## ScIr2Pb in Fm-3m
DFT (PBEsol) results
remark: doubtful: the cell is unstable against strain in DFT
second-order elastic constant C11: -38.64 GPa
second-order elastic constant C12: 283.8 GPa
second-order elastic constant C44: 76.22 GPa

## PbHg2MgTe4 in I-4
MACE-MPA-0 (machine-learned potential) results
second-order elastic constant C11: 38.46 GPa
second-order elastic constant C12: 30.52 GPa
second-order elastic constant C13: 30.51 GPa
second-order elastic constant C33: 39.18 GPa
second-order elastic constant C44: -2.06 GPa

## VIr2Ga in Fm-3m
PET-OMat-S (machine-learned potential) results
remark: doubtful: the cell is unstable against strain in DFT
second-order elastic constant C11: 9.56 GPa
second-order elastic constant C12: 350.2 GPa
second-order elastic constant C44: 90.94 GPa

## TaNbCuNi in P4mm
PET-OMat-S (machine-learned potential) results
second-order elastic constant C11: 178.7 GPa
second-order elastic constant C12: 203.8 GPa
second-order elastic constant C13: 152.2 GPa
second-order elastic constant C33: 231.4 GPa
second-order elastic constant C44: 67.43 GPa

## Na2LiPSe4 in I-4
DFT (PBEsol) results
remark: doubtful: the cell is unstable against strain in DFT
second-order elastic constant C11: 44.95 GPa
second-order elastic constant C12: 17.78 GPa
second-order elastic constant C13: 18.74 GPa
second-order elastic constant C33: 27.61 GPa
second-order elastic constant C44: 11.59 GPa

## CaCu2SiTe4 in I-42m
DFT-LDA results
remark: doubtful: the cell is unstable against strain in DFT
second-order elastic constant C11: 68.88 GPa
second-order elastic constant C12: 57.37 GPa
second-order elastic constant C13: 44.88 GPa
second-order elastic constant C33: 51.05 GPa
second-order elastic constant C44: -24.28 GPa

## Na2BeGeSe4 in I-4
PET-MAD-S 1.6 (machine-learned potential) results
second-order elastic constant C11: 72.38 GPa
second-order elastic constant C12: 23.73 GPa
second-order elastic constant C13: 27.64 GPa
second-order elastic constant C33: 30.66 GPa
second-order elastic constant C44: 22.91 GPa

## NiZrF6 in R-3
SevenNet-0 (machine-learned potential) results
second-order elastic constant C11: 21.93 GPa
second-order elastic constant C12: -22.97 GPa
second-order elastic constant C13: 2.29 GPa
second-order elastic constant C33: 43.55 GPa
second-order elastic constant C44: 22.99 GPa

## ZrPt3B in Pm-3m
optB88-vdW results
remark: doubtful: the cell is unstable against strain in DFT
second-order elastic constant C11: 292.2 GPa
second-order elastic constant C12: 155.6 GPa
second-order elastic constant C44: -44.36 GPa

## MnRhPtSn in F-43m
PET-OMat-S (machine-learned potential) results
remark: doubtful: the cell is unstable against strain in DFT
second-order elastic constant C11: 76.65 GPa
second-order elastic constant C12: 194.2 GPa
second-order elastic constant C44: 73.60 GPa

## Ti4TaRh3 in P4/mmm
DFT (PBEsol) results
remark: doubtful: the cell is unstable against strain in DFT
second-order elastic constant C11: 203.2 GPa
second-order elastic constant C12: 233.7 GPa
second-order elastic constant C13: 149.0 GPa
second-order elastic constant C33: 267.9 GPa
second-order elastic constant C44: 71.14 GPa

## Mg3SnSe4 in I-42m
PET-OMAD-S (machine-learned potential) results
second-order elastic constant C11: 50.44 GPa
second-order elastic constant C12: 37.57 GPa
second-order elastic constant C13: 35.19 GPa
second-order elastic constant C33: 50.46 GPa
second-order elastic constant C44: -2.39 GPa

## ZnAu2Sn in Fm-3m
DFT (PBEsol) results
remark: doubtful: the cell is unstable against strain in DFT
second-order elastic constant C11: 89.20 GPa
second-order elastic constant C12: 104.2 GPa
second-order elastic constant C44: -37.60 GPa

## Ni2CoGa in F-43m
DFT (PBEsol) results
remark: doubtful: the cell is unstable against strain in DFT
second-order elastic constant C11: 171.1 GPa
second-order elastic constant C12: 211.5 GPa
second-order elastic constant C44: 148.6 GPa

## CaLaIr2 in Fm-3m
HSE06 hybrid DFT results
remark: doubtful: the cell is unstable against strain in DFT
second-order elastic constant C11: 91.53 GPa
second-order elastic constant C12: 107.0 GPa
second-order elastic constant C44: 44.75 GPa

## MnGa2Sn6 in P-62m
MACE-MPA-0 (machine-learned potential) results
remark: not the ground state
second-order elastic constant C11: 34.55 GPa
second-order elastic constant C12: 41.44 GPa
second-order elastic constant C13: 27.28 GPa
second-order elastic constant C33: 52.31 GPa
second-order elastic constant C44: 15.69 GPa